Simulation summary

At the r2SCAN+rVV10 level, the (103) surface of AgCuAl2S4 (space group I-42m) (remark: may be polar) shows a surface energy of 0.77 J/m². According to r2SCAN+rVV10, the monoclinic In₃Se₂S₂(201) surface (space group C2/m, #12) has a surface energy of 0.36 J/m². At the DFT-r2SCAN level, the rhombohedral Fe₆CoSi(02-21) surface (space group R-3m, #166) shows a surface energy of 2.57 J/m². At the DFT-r2SCAN level, the cubic ordered In₀.₇₅Al₁.₂₅O₃(100) surface (space group Ia-3d, #230) shows a surface energy of 1.73 J/m². At the DFT-r2SCAN level, the double perovskite Sr₂InNbO₆(11-2) surface (space group P2₁/c, #14) (remark: perhaps lowered by a distortion) shows a surface energy of 1.26 J/m². At the DFT-PBEsol level, the rhombohedral HoAu₃Al₇(01-12) surface (space group R-3c, #167) shows a surface energy of 1.45 J/m². According to r2SCAN+rVV10, the (210) surface of pyrite-type ZnSe2 (space group Pa-3) has a surface energy of 0.45 J/m². According to r2SCAN+rVV10, the monoclinic Tl₂PbZrSe₄(100) surface (space group C2/c, #15) has a surface energy of 0.33 J/m². According to DFT-r2SCAN, the monoclinic LaY₇O₁₂(110) surface (space group C2/c, #15) has a surface energy of 1.22 J/m². According to DFT-r2SCAN, the (10-17) surface of Ba3Lu4O9 (space group R32) has a surface energy of 1.09 J/m². According to DFT-r2SCAN, the (311) surface of NaAg3HfTe4 (space group P-43m) (remark: perhaps lowered by a distortion) has a surface energy of 0.36 J/m². At the r2SCAN+rVV10 level, the tetragonal MgPd₂Pt₅(114) surface (space group I4/mmm, #139) shows a surface energy of 2.01 J/m². At the r2SCAN+rVV10 level, the (0001) surface of 1T-TiTe2 (space group P-3m1) shows a surface energy of 0.19 J/m². According to DFT-r2SCAN, the (211) surface of Sr5Ir6O18 (space group Im-3) (remark: perhaps lowered by a distortion) has a surface energy of 0.93 J/m². At the DFT-r2SCAN level, the (20-3) surface of AsSe2 (space group C2) shows a surface energy of 0.35 J/m². At the DFT-r2SCAN level, the tetragonal Cr₅B₃(310) surface (space group I4/mcm, #140) (spin-unpolarized) shows a surface energy of 3.86 J/m².